transition-state theory on ωB97M-V//r2SCAN+rVV10 gives butylamine adsorbed on amorphous Si3N4 with 4.3 NH2 and 4.3 NH per 100 Å² of surface (1.16 nm² cell) (remark: not checked against measurements; one patch of a glass that a learned potential made; the slab has a lower form) an activation energy for molecular desorption from the Arrhenius equation at 250 °C of 0.78 eV, a log10 of the first-order rate constant for molecular desorption in s⁻¹ at 150 °C of 9.2, a log10 of the first-order rate constant for molecular desorption in s⁻¹ at 250 °C of 10.9, a log10 of the first-order rate constant for molecular desorption in s⁻¹ at 350 °C of 12.1 and a log10 of the first-order rate constant for molecular desorption in s⁻¹ at 450 °C of 13.0.